| formula | theory | interface energy per unit area [J/m2] |
|---|---|---|
| Zr5Ge3 deposited on AlGaAs2(110) | DFT-r2SCAN | 0.25 |
| Ru2Si on diamond(111) | DFT-r2SCAN | 3.65 |
| ScB2 deposited on SiGe(110) | DFT-r2SCAN | 1.00 |
| PtSi on ZnSe(001) | DFT-r2SCAN | 1.03 |
| RhBi on diamond(111) | DFT-r2SCAN | 3.66 |
| RhGe deposited on GaP(110) | DFT-r2SCAN | 0.83 |
| Rh3Se8 on ZnO(000-1) | DFT-r2SCAN | 1.16 |
| Sb deposited on AlGaN2(0001) | DFT-r2SCAN | 1.28 |
| Mg deposited on GaSb(100) | DFT-r2SCAN | 0.13 |
| ScB12 on InAs(001) | DFT-r2SCAN | 1.57 |
| Rh2Si deposited on 4H-SiC(0001) | DFT-r2SCAN | 1.32 |
| PdPb2 deposited on AlGaAs2(110) | DFT-r2SCAN | 0.70 |
| NiGe deposited on 4H-SiC(0001) | DFT-r2SCAN | 1.62 |
| RhSi deposited on AlSb(001) | DFT-r2SCAN | 0.86 |
| Os deposited on GaAs(110) | DFT-r2SCAN | 1.99 |
| Pd3P deposited on 3C-SiC(100) | DFT-r2SCAN | 1.20 |
| NbPd3 deposited on AlAs(001) | DFT-r2SCAN | 0.40 |
| Gd deposited on AlN(10-10) | DFT-r2SCAN | 0.81 |
| ZrCu5 deposited on ZnO(000-1) | DFT-r2SCAN | -1.89 |
| TaPd2 deposited on GaN(10-10) | DFT-r2SCAN | 1.35 |
| TaRu deposited on AlGaN2(10-10) | DFT-r2SCAN | 1.26 |
| TiC on H-terminated diamond(111) | DFT-r2SCAN | 0.67 |
| ScGa deposited on AlGaN2(000-1) | DFT-r2SCAN | 0.04 |
| V2Ga5 deposited on AlN(000-1) | DFT-r2SCAN | 1.93 |